DFT results

With HSE06@PBE, we obtain for tetragonal GaB₂N₂P [I-4m2] ((001) in-plane biaxial strain of +2.4%, no out-of-plane cell relaxation) a calculated lowest direct band-gap energy E_dir of 1.928 eV.
With vdW-DF-C09, we obtain for orthorhombic SrCO₃ [Imm2] a calculated lowest direct band-gap energy E_dir of 5.035 eV.
Calculations on CdZn3S3Se [R3m] with HSE06 yield a calculated lowest direct band-gap energy E_dir of 2.619 eV.
Calculations on stannite Cu₂ZnSiTe₄ [I-42m] (at 6 GPa) with evGW0@r2SCAN yield a calculated lowest direct band-gap energy E_dir of 1.214 eV. In the lab, Cu2ZnSiTe4 (stannite, I-42m) at ambient pressure shows a band gap of 1.47 eV (300 K, direct).
With r2SCAN, we obtain for trigonal Sc₂InN₃ [P-3m1] (+1% axial strain along [0001] at fixed cross-section) a calculated lowest direct band-gap energy E_dir of 2.440 eV.
With PBEsol, we obtain for triclinic Cu₄Zn₂Si₂Se₅S₃ [P1] (+6.75% shear, axes [001] and [100]) a calculated lowest direct band-gap energy E_dir of 0.794 eV.
With LDA, we obtain for rhombohedral In₂Ga₅As₇ [R3m] (constrained to the In₂Ga₅P₇ lattice) a calculated lowest direct band-gap energy E_dir of 0.263 eV.
Calculations on triclinic Sb₂SnSe₅ [P1] with B3PW91 yield a calculated lowest direct band-gap energy E_dir of 2.262 eV.
Calculations on monoclinic Tl₂SnPbTe₃ [Cm] with LC-ωPBE+SOC (remark: doubtful: it relaxed to a cell whose proportions differ from the given one's by over 8%) yield a calculated lowest direct band-gap energy E_dir of 4.375 eV.
With HSE03+SOC, we obtain for orthorhombic Al₃BP₃As [Pmm2] a calculated lowest direct band-gap energy E_dir of 1.084 eV.
With HSEsol, we obtain for orthorhombic ScAgTiS₄ [Imma] a calculated lowest direct band-gap energy E_dir of 0.583 eV.
With sX-LDA, we obtain for RbLaSnBr6 [P312] (-1% biaxial strain in the (11-20) plane) a calculated lowest direct band-gap energy E_dir of 3.918 eV.
With r2SCANh, we obtain for trigonal Al₂PAs [P3m1] ((0001) in-plane biaxial strain of +2.4%, no out-of-plane cell relaxation) a calculated lowest direct band-gap energy E_dir of 2.634 eV, an energy difference ΔE with respect to the unstrained lattice of 15.41 meV/atom and an average in-plane stress (tensile positive) of 4.627 GPa.
With evGW0@PBEsol, we obtain for RbScO2 [P63/mmc] (at 1.5 GPa) a calculated lowest direct band-gap energy E_dir of 6.301 eV.
With HSE06, we obtain for monoclinic Sr₂Ca₄TeSe₅ [C2] (+3.38% shear, axes [100] and [010]) a calculated lowest direct band-gap energy E_dir of 3.365 eV, an energy difference ΔE with respect to the unstrained lattice of 3.054 meV/atom and a shear component of the stress tensor of 1.006 GPa.
With LAK, we obtain for rhombohedral In₂Ga₂P₃As [R3m] a calculated lowest direct band-gap energy E_dir of 1.084 eV.